Computed values

Calculations on GeAsTe₃ (P-31m) with r²SCAN+rVV10 shifted to the HSE06 gap yield a refractive index at 589 nm (across c) of 5.14 and a refractive index at 589 nm (along c) of 4.86.

With r²SCAN+rVV10 shifted to the HSE06 gap, we obtain for PrICl₂ (P2₁/m) a refractive index at 589 nm (at 3° from a) of 2.12, a refractive index at 589 nm (along b) of 2.20 and a refractive index at 589 nm (nearly perpendicular to the ab plane) of 2.22.